DFT results

## α-cristobalite SiO2(101) with a single-silanol density of 4.9 nm⁻², band of the Si-O stretch of OH bonded to Hf and Si (one mode per cell) at the reacting site before the step O-HfI3* + H2S → O-HfI2(SH)* + HI (earlier: HfI4 binds at O-H and loses I as HI), 1.6 nm² surface cell
rev-vdW-DF2 results
average bond length for the stretching mode: 1.692 angstrom